DFT results

| compound | symmetry | case | method | remark | result |
|---|---|---|---|---|---|
| free-standing (010) slab of nonpolar orthorhombic (Pbcn) HfO2 with 6 cation layers | - | indexed with a = 4.9 Å, b = 5.7 Å, c = 5.2 Å, coverage of 2 H2O per 25 Å² on each surface | r²SCAN on r²SCAN+rVV10 geometries | the same calculation in r2SCAN+rVV10 missed its lab check; it may have no barrier to the lower form; only metastable | surface energy (mean of both faces, relative to the crystal and free H2O at 0 K) -0.14 J/m2; energy change from the bare film (per H2O taken up, negative if favorable) -1.326 eV |
| TiN | Fm-3m | (7 11 9)-oriented surface, stepped surface vicinal to N-ended (111), unreconstructed, first excited edge termination in PBEsol at mid-range μ, 2-fold coordinated N as least-coordinated atom, stoichiometric edge | LDA on rescaled PBEsol geometries | not checked against measurements | work function 6.90 eV |
| hexagonal La2O3 | - | C substituting for La, μ_tot(q = 0) = 1 μB, μ_tot(q = -1) = 0 μB, q = 0 in a metastable atomic configuration | HSE | it has rearranged away from the named sites; one charge is never the lowest (negative U); the host also self-traps holes; such energies were too low in their lab check | vertical emission energy if radiative (hole capture at charge -1) 0.75 eV; vertical photoionization energy (hole release from charge 0) 4.57 eV |
| 4H-SiC | - | Rh substituting for Si, 4H polytype, charge +1, on the Si site with 4 C at 1.89 to 1.90 Å, atom: Rh with 4 C at 1.97 to 2.00 Å, part of the defect | r²SCAN ΔSCF | such values missed their lab check, which had only other elements | core-level Rh 3d binding-energy shift (relative to interstitial Rh at charge -1) 2.84 eV; initial-state part of the Rh 3d shift (relative to interstitial Rh at charge -1) 2.90 eV; final-state (screening) part of the Rh 3d shift (relative to interstitial Rh at charge -1) -0.06 eV |
| single W interstitial in a-C:H with 36% H content | - | q = +2, midgap Fermi level, mean over the most stable site in each supercell | DD-PBE0 on r²SCAN geometries | not checked against measurements; the glass is a bond-switching model; an electronic state is unsure; the glass settled further in some cells | solution energy (against a free W atom) -0.89 eV |
| buckled-dimer Si0.5Ge0.5(100)p(2×2) surface without adsorbates | - | C atom (in CH3; bonded to 3 H, and to Ge of the surface) of reacted InMe3 (split into CH3In (on Ge and Si), CH3 (on Ge) and CH3 (on Si)), 0.82 nm⁻² coverage | r²SCAN ΔSCF on r²SCAN+rVV10 geometries | its lab check passed, but had no case like this; one random arrangement of the alloy; other products may be lower | core-level C 1s binding energy (from the vacuum level of the adsorbate-free surface, calibrated to one measured line) 289.02 eV |
| amorphous In-Ga-Zn oxide (In:Ga:Zn = 3:2:1) | - | O atom (bonded to 2 In, 1 Ga and 1 Zn; to 1 In, 1 Ga and 1 Zn without the defect; 2.73 Å from the defect) at an O vacancy (charge +2; the missing O was bonded to 1 In and 2 Ga; nearest metals Ga at 1.7 Å, In at 2.4 Å, Ga at 2.9 Å, Ga at 3.0 Å and In at 3.4 Å) | r²SCAN | not checked against measurements; a learned potential made the glass; includes a lasting rearrangement of the glass; without the cell's charged background, about 0.2 eV higher per unit of positive charge; with the core hole its sign may differ | initial-state O 1s binding-energy shift (relative to its element's mean in the defect-free film) 0.13 eV; initial-state O 1s binding-energy shift (relative to the same atom without the defect) 0.34 eV |
| θ-Al2O3 | - | defect pair of a H interstitial defect and Ga substituting for Al, charge 0, spin 1/2, on the Al site with 4 O at a mean 1.77 Å, about C1 symmetry, nucleus: O with 2 Al at 1.75 to 1.82 Å and 1 Ga at 1.83 Å, 2.52 Å from the atom with the most spin | HSE | this charge is never the stable one | isotropic ¹⁷O hyperfine coupling a -40.4 MHz; axial ¹⁷O hyperfine coupling b (A∥ = a + 2b) -8.09 MHz; quadrupole coupling eQVzz/h of ¹⁷O 4.60 MHz; field-gradient asymmetry η 0.54; net spin on the atom (in its Voronoi cell) 0.047 electrons; net s spin on the atom (in its PAW sphere) 0.005 electrons |